With r2SCAN meta-GGA, we obtain for thorium ruthenium silicide (ThRu3Si2) (P6/mmm, #191) a bulk modulus of 207 GPa.
With r2SCAN meta-GGA, we obtain for Ag4Zn2Sn intermetallic (I4/mmm, #139) a bulk modulus of 87 GPa.
Calculations on Mg2ZrNi intermetallic (P4mm, #99) with r2SCAN meta-GGA yield a bulk modulus of 63 GPa.
With r2SCAN meta-GGA, we obtain for magnesium manganese vanadium sulfide (Mg2Mn3VS8) (C2/m, #12) a bulk modulus of 72 GPa.
Calculations on C2H12N6O6S2Zn (Fdd2, #43) with r²SCAN+rVV10 yield a bulk modulus of 31 GPa.
As measured, Ir (Fm-3m) has a bulk modulus of 360 GPa (fcc, 300 K, MgO pressure medium, to 35 GPa, XRD compression). With r2SCAN meta-GGA, we obtain for Ir a bulk modulus of 380 GPa.
Calculations on BiCuP2Se6 (R-3) with r²SCAN+rVV10 yield a bulk modulus of 28 GPa.
Calculations on Zr3NbCo8 (R3m) with r2SCAN meta-GGA yield a bulk modulus of 175 GPa.